Calculations on tetragonal Rh$_8$Cu in I4/mmm with HSE12 yield a density of states N(E) averaged over approximately E$_F$ ± 0.2 eV of 0.771 states/eV per atom.
Calculations on H4NiO2I2 in Pmna (at 2.5 GPa) with r2SCAN+rVV10 (remark: doubtful) yield a refractive index at a wavelength of 193 nm of 2.827.